Simulation summary

Formula; Symmetry; Method; Result
Ca2Mn2Ge2C; C2/m; PET-OMat-S (machine-learned potential); "shear modulus (Hill average) 42.30 GPa; Young's modulus (Hill average) 104.4 GPa; Poisson's ratio (Hill average) 0.234; longitudinal speed of sound in a polycrystal 5.065 km/s; transverse speed of sound in a polycrystal 2.984 km/s; elastic Debye temperature 380.4 K"
Zr2GeC; R3m, no. 160; MACE-MPA-0 (machine-learned potential); "shear modulus (Hill average) 73.27 GPa; Young's modulus (Hill average) 187.4 GPa; elastic constant C11 248.1 GPa; elastic constant C12 94.41 GPa; elastic constant C13 90.15 GPa; elastic constant C33 226.5 GPa"
BeCd5Se2Te4; P3m1; PBEsol; "shear modulus (Hill average) 15.49 GPa; Young's modulus (Hill average) 41.78 GPa; elastic constant C11 64.52 GPa; elastic constant C12 35.75 GPa; elastic constant C13 32.06 GPa"
Sc3ZnN; Pm-3m, no. 221; PET-OMAD-S (machine-learned potential); "shear modulus (Hill average) 73.01 GPa; Young's modulus (Hill average) 180.3 GPa; elastic constant C11 209.4 GPa; elastic constant C12 65.49 GPa; elastic constant C44 73.72 GPa; Poisson's ratio (Hill average) 0.235"